cubic Ni6Sn2B in No. 225
functional: DFT (r2SCAN)
mean atoms-in-molecules (AIM) charge on Ni: -0.15 e
mean atoms-in-molecules (AIM) charge on Sn: 0.55 e
mean atoms-in-molecules (AIM) charge on B: -0.21 e